First-principles data

## (100) Ni3Ge surface (I4/mmm, tetragonal), t_film = 9.0 Å
HISS results
E_vac − EF: 4.78 eV

## La3Fe2B2N3 (I4/mmm, tetragonal)
OFR2 results
remark: doubtful: it includes the strain energy of another functional's geometry
ΔHf: -1.09 eV/atom

## Cd2Zn3S2Se3 (Imm2), (100) surface, 8.0 Å film
r²SCAN results
calculated band gap Eg: 2.07 eV

## β-ZrSi (Cmcm), In substituting for Zr, 1 in 12
MACE-MPA-0 (machine-learned potential) results
substitutional energy: 3.50 eV